{"compound": "alpha-Al2O3", "space_group": "R-3c", "system": "La on Al's site next to interstitial Cu, charge +3, spin 1, about C1 symmetry, nucleus: O with 1 Cu at 1.92 Å and 4 Al at 1.93 to 2.14 Å, 1.92 Å from the atom with the most spin", "method": "DD-PBE0 on HSE06 geometries", "remark": "the sign means little, as η is near 1", "eQV_zz/h at the ¹⁷O nucleus [MHz]": -3.34}